Computed values

reaction of H₃O⁺(aq) with the InP model cluster In(OH)₂(H₂O)-PH₂ that hydrolyzes the In–P bond, reactants plus 4 explicit H2O, etchant conc. 1 M, hydrolysis route / ωB97M-V/C-PCM//B3LYP-D4 (remark: this method missed its lab check; the metal has fewer neighbors than in many solids, so may react far more easily than its film; the metal may hold too few waters; ωB97M-V's barriers on metals are below measured ones) / effective activation Gibbs energy at 25 °C (maximum rise above the lowest preceding minimum, reactants included) 99.8 kJ/mol / log10 of the Eyring rate constant per bond (s⁻¹) at 25 °C and 1 M etchant -4.7
Ge–O rupture in Ge(GeH₃)(OH)₂–OGeH₃ by OH⁻ in aqueous medium (cluster model, native GeOx), 3 extra explicit H2O, [etchant] = 1 M, associative pathway / r2SCAN-D4/SMD//B3LYP-D4 (remark: this method missed its lab check) / effective activation Gibbs energy at 25 °C (maximum rise above the lowest preceding minimum, reactants included) 27.2 kJ/mol / log10 of the Eyring rate constant per bond (s⁻¹) at 25 °C and 1 M etchant 8.0
attack of aqueous HF₂⁻ on the SiGe cluster model Si(OH)₃-Si(SiH₃)(GeH₃)₂ with cleavage of the Si–Si bond, 3 extra explicit H2O, [etchant] = 1 M, associative pathway / LC-ωPBE-D3(BJ)/SMD//B3LYP-D4 (remark: this method missed its lab check) / effective activation Gibbs energy at 25 °C (maximum rise above the lowest preceding minimum, reactants included) 59.3 kJ/mol / log10 of the Eyring rate constant per bond (s⁻¹) at 25 °C and 1 M etchant 2.4
the aqueous cleavage of the Y-O bond of YF2(H2O)-OY(OH)2(H2O) (a cluster model of Y2O3) by HCl, 3 further explicit waters, etchant at 1 mol/L, its parts already together, a path on which the metal first binds the new group / LC-ωPBE-D3(BJ)/SMD//B3LYP-D4 (remark: this method missed its lab check; the metal has fewer neighbors than in many solids, so may react far more easily than its film; the metal may hold too few waters; ωB97M-V's barriers on metals are below measured ones; forms with a further bridge, which can be much lower, were left out) / effective activation Gibbs energy at 25 °C (maximum rise above the lowest preceding minimum, reactants included) 40.2 kJ/mol / decadic logarithm of the Eyring–Polanyi rate per bond in s⁻¹ at 25 °C with the pre-formed etchant complex at 1 mol dm⁻³ 5.7